First-principles data

formula; case; method; remark; result
gas-phase reaction HfMe4 + NH3 → HfMe3(NH2) + CH4; -; ωB97M-V//PBE0-D3(BJ); "not checked against measurements; the barrier from the reactants' complex may be much higher"; "enthalpy of activation at 298 K (one step, relative to separated reactants) 34.3 kJ/mol; single-step Gibbs energy of the transition state relative to separated reactants at 298 K and 1 bar 77 kJ/mol; single-step Gibbs energy of the transition state relative to separated reactants at 500 K and 1 bar 105 kJ/mol; single-step Gibbs energy of the transition state relative to separated reactants at 700 K and 1 bar 131 kJ/mol"
gas-phase reaction ZrCl4 + HF → ZrFCl3 + HCl; -; ωB97M(2)//PBE0-D3(BJ); "not checked against measurements; the reactants first form a complex; the barrier from the reactants' complex may be much higher"; enthalpy of activation at 298 K (one step, relative to separated reactants) 1.6 kJ/mol
the gas-phase reaction CH3CH(OH)CH2NCH2 → CH2CHCH2NCH2 + H2O; -; optB88-vdW//PBE0-D3(BJ); the same calculation in ωB97M-V missed its lab check on main-group barriers; activation enthalpy at 298 K (one step) 240.9 kJ/mol
gas-phase ligand exchange Ta((CH3)3CN)(N(CH3)2)3 + Si2H6 → TaH((CH3)3CN)(N(CH3)2)2 + CH3N(CH3)SiH2SiH3; -; PBE0-D3(BJ)//ωB97X-D3(BJ); "not checked against measurements; the saddle lies below the separated products"; enthalpic barrier at 298 K from infinitely separated reactants along the singlet reaction path 21.3 kJ/mol
gas-phase ligand exchange SiH2Cl2 + SiH2Cl2 → SiHCl3 + SiH3Cl; -; r2SCAN-D4//ωB97X-D3(BJ); not checked against measurements; enthalpic barrier at 298 K from infinitely separated reactants along the singlet reaction path 158.8 kJ/mol
the gas-phase reaction V(NEt2)4 → VH(NEt2)3 + EtN=CHMe; -; ωB97M(2)//PBE0-D3(BJ); not checked against measurements; enthalpy of activation at 298 K (one step) 192.6 kJ/mol
the gas-phase reaction WF5 + NH3 → WF4(NH2) + HF; -; CCSD(T)//ωB97M-V; "not checked against measurements; the reactants first form a complex; the barrier from the reactants' complex may be much higher"; enthalpy of activation at 298 K (one step, relative to separated reactants) -12.8 kJ/mol
gas-phase reaction HiPr-amd → CH3CH(CH3)NC(CH3)NC(CH3)CH3 + H2; HiPr-amd: N,N'-diisopropylacetamidine; r2SCAN-D4//PBE0-D3(BJ); the same calculation in ωB97M-V missed its lab check on main-group barriers; activation enthalpy at 298 K (one step) 194.5 kJ/mol
gas-phase reaction cyclo[C(CH3)CH2CH2CH2CH] → cyclo[C(CH3)CHCH2CHCH] + H2; -; r2SCAN+rVV10//PBE0-D3(BJ); the same calculation in ωB97M-V missed its lab check on main-group barriers; activation enthalpy at 298 K (one step) 221.1 kJ/mol
gas-phase reaction W((CH3)3CN)2(N(CH3)2)2 → W((CH3)3CN)2(CH3NCH2) + HN(CH3)2; -; rev-vdW-DF2//PBE0-D3(BJ); "the same calculation in ωB97M-V missed its lab check on main-group barriers; the saddle lies below the separated products"; activation enthalpy at 298 K (one step) 167.5 kJ/mol
insertion WF6(g) + SiCl2(g) → W(SiCl2F)F5(g); -; CCSD(T)//ωB97X-D3(BJ); "the same calculation in ωB97M-V missed its lab check on activation energies; its basis overbinds saddles with such heavy atoms, so the barrier is probably too low"; enthalpic barrier at 298 K from infinitely separated reactants along the singlet reaction path 49.4 kJ/mol
the gas-phase reaction Ti(OiPr)4 + SiH4 → TiH(OiPr)3 + SiH3(OiPr); -; r2SCAN-D4//PBE0-D3(BJ); "not checked against measurements; the saddle lies below the separated products; a lower saddle may have been missed"; enthalpy of activation at 298 K (one step, relative to separated reactants) 53.2 kJ/mol
the gas-phase reaction ReO3Me + H2O → ReO3(OH) + CH4; -; CCSD(T)//PBE0-D3(BJ); "not checked against measurements; the barrier from the reactants' complex may be much higher"; enthalpy of activation at 298 K (one step, relative to separated reactants) 151.7 kJ/mol
gas-phase reaction Hf(CH3O)(MeCp)2(CH3) + HOSiH2OSiH2OH → Hf(OSiH2OSiH2OH)(CH3O)(MeCp)2 + CH4; "second reactant: a molecular model of a pair of neighbouring silanols; surface modeled: silica"; ωB97M-V//ωB97X-D3(BJ); "not checked against measurements; a proton relay through the neighboring OH wasn't searched, and can be far lower"; enthalpic barrier at 298 K from infinitely separated reactants along the singlet reaction path 1.3 kJ/mol
gas-phase oxidative addition Ru(C2H5)Cp(CO) + SiH4 → RuH(C2H5)(SiH3)Cp(CO); -; ωB97M-V//ωB97X-D3(BJ); "this method missed its lab check on activation energies; part of the path wasn't followed, so the barrier may be higher"; enthalpic barrier at 298 K from infinitely separated reactants along the singlet reaction path 47.0 kJ/mol
gas-phase reaction Al(iBu)3 + HF → Al(iBu)2F + isobutane; -; CCSD(T)//PBE0-D3(BJ); "not checked against measurements; the reactants first form a complex; the barrier from the reactants' complex may be much higher"; enthalpy of activation at 298 K (one step, relative to separated reactants) -20.1 kJ/mol
the gas-phase reaction ZnHCl → Zn + HCl; -; CCSD(T)//PBE0-D3(BJ); not checked against measurements; enthalpy of activation at 298 K (one step) 280.3 kJ/mol
the gas-phase ligand exchange CrO2Cl2 + Al(CH3)3 → CrO2(CH3)Cl + Al(CH3)2Cl; -; CCSD(T)//ωB97X-D3(BJ); "not checked against measurements; its basis overbinds saddles with such heavy atoms, so the barrier is probably too low"; enthalpic barrier at 298 K from infinitely separated reactants along the singlet reaction path -1.4 kJ/mol
the gas-phase reaction Sn(tBu)4 → SnH(tBu)3 + Me2C=CH2; -; r2SCAN-D4//PBE0-D3(BJ); not checked against measurements; enthalpy of activation at 298 K (one step) 313.5 kJ/mol
gas-phase reaction SiI3N(CH3)2 → CH3NCH2 + SiHI3; -; rev-vdW-DF2//PBE0-D3(BJ); the same calculation in ωB97M-V missed its lab check on main-group barriers; activation enthalpy at 298 K (one step) 259.0 kJ/mol
gas-phase reaction Ir(MeCp)(chd) + HF → IrF(chd) + MeCpH; chd: 1,3-cyclohexadiene; PBE0-D3(BJ); "not checked against measurements; the saddle lies below the separated products; the barrier from the reactants' complex may be much higher"; "enthalpy of activation at 298 K (one step, relative to separated reactants) 126.7 kJ/mol; entropy of the transition state relative to the separated reactants at 298 K and 1 bar, single step -137 J/(mol K)"
gas-phase reaction Ge(OiPr)2 → GeH(OiPr) + Me2CO; -; CCSD(T)//PBE0-D3(BJ); "not checked against measurements; the saddle lies below the separated products"; enthalpy of activation at 298 K (one step) 135.3 kJ/mol
gas-phase reaction Ge(NEtMe)4 + H2O → Ge(NEtMe)3(OH) + HNEtMe; -; PBE0-D3(BJ); "not checked against measurements; the barrier from the reactants' complex may be much higher"; "enthalpy of activation at 298 K (one step, relative to separated reactants) 68.6 kJ/mol; entropy of the transition state relative to the separated reactants at 298 K and 1 bar, single step -152 J/(mol K)"
gas-phase conversion of SiH3N(CH3)2 to SiH3SiHCl2 via silylation by SiH2Cl2 with release of HN(CH3)2; -; ωB97M-V//ωB97X-D3(BJ); not checked against measurements; enthalpic barrier at 298 K from infinitely separated reactants along the singlet reaction path 134.1 kJ/mol